[r2SCAN+SOC] Fr2TlLaCl6 (Fm-3m): magnitude of the valence-band spin splitting = 0.00 meV, valence-band linear Rashba/Dresselhaus spin-splitting coefficient = 0.00 eV Å, spin splitting ΔCB = 0.00 meV, k-linear conduction-band spin-splitting coefficient = 0.00 eV Å